Simulation summary

SrSnO3 (space group R-3c, No. 167) / SOGGA11-X / theoretical band gap: 5.60 eV; vs measured: SrSnO3 (orthorhombic perovskite, Pnma): band gap = 4.27 eV (indirect)
Al3PSb2 (space group I-4m2, No. 119) / HSE06 / theoretical band gap: 1.51 eV
GaTaO4 (space group Cmmm, No. 65), +3% uniaxial strain along [010] / SevenNet-l3i5 (machine-learned potential) / volume: 11.5 Å³ per atom
TaVWRu (space group P4mm, No. 99), -4.5% uniaxial strain along [110] / PET-MAD-S 1.6 (machine-learned potential) (remark: without LO-TO splitting) / highest zone-center phonon: 288 cm⁻¹
stannite-type Cu2ZnSiTe4 / r2SCAN / volume: 26.6 Å³ per atom
SrIrZn2 (space group R3m, No. 160) / vdW-DF / resistivity times mean free path, ρλ (in the basal plane): 15.23 10⁻¹⁶ Ω m² / resistivity times mean free path, ρλ (along c): 29.83 10⁻¹⁶ Ω m²
Ta5WCN5 (space group P3m1, No. 156) / LDA / density of states within about 0.4 eV of the Fermi level: 0.224 states/eV per atom
HfZrS2Se2 (space group C2/m, No. 12), on the lattice of HfVS2Se2 / HSE06 (remark: doubtful) / theoretical band gap: 0.23 eV
AlB2-type TiB2 / PBEsol / density of states within about 0.4 eV of the Fermi level: 0.138 states/eV per atom / Drude plasma energy (mean over directions): 3.587 eV / Drude plasma energy (in the basal plane): 3.694 eV / resistivity times mean free path, ρλ (mean over directions): 22.95 10⁻¹⁶ Ω m² / resistivity times mean free path, ρλ (in the basal plane): 21.08 10⁻¹⁶ Ω m² / resistivity times mean free path, ρλ (along c): 27.88 10⁻¹⁶ Ω m²
Cu3VS3Te (space group R3m, No. 160) / PET-OMAD-S (machine-learned potential) (remark: without LO-TO splitting) / highest zone-center phonon: 430 cm⁻¹
ZnSiN2 (space group P3m1), +0.75% uniaxial strain along [11-20] / HSE06 / theoretical band gap: 2.03 eV
CaPt3Ga4 (space group P4/mmm, No. 123), on the lattice of SrPt3Ga4 / r2SCAN / density of states within about 0.2 eV of the Fermi level: 0.400 states/eV per atom